When K4Na4Tl3InAl4F24 [P-43m] is calculated with r2SCAN+rVV10, for its lowest face, the surface energy γ is 0.55 J/m².
When Lu₄Ni₃Si₃I [P6̄m2] is calculated with r2SCAN, for its lowest face, the surface energy γ is 0.29 J/m² and the work function Φ is 3.43 eV.
When PtS₂ [P3̄m1] is calculated with r2SCAN+D3, for its lowest face, the surface energy γ is 0.23 J/m² and the ionisation energy (IE) for this crystal face is 5.94 eV.
When Ra₂Pa₂O₇ [Fd3̄m] is calculated with r2SCAN, for its lowest face, the surface energy γ is 1.10 J/m² and the ionisation energy (IE) for this crystal face is 2.99 eV.
We ran r2SCAN, for its lowest face on Hf₄Ir₇Ge₆ [Im3̄m] and found that its surface energy γ is 1.73 J/m² and its work function Φ is 4.51 eV.
We ran r2SCAN+rVV10, for its lowest face on HgCd₃ [P6₃/mmc] and found that its surface energy γ is 0.47 J/m² and its work function Φ is 3.94 eV.
When Y₃Pd₂₀Ge₆ [Fm3̄m] is calculated with r2SCAN, for its lowest face, the surface energy γ is 1.19 J/m² and the work function Φ is 4.64 eV.
We ran r2SCAN, for its lowest face on Re₄OsC₂ [P6₃/mmc] and found that its surface energy γ is 3.55 J/m² and its work function Φ is 4.88 eV.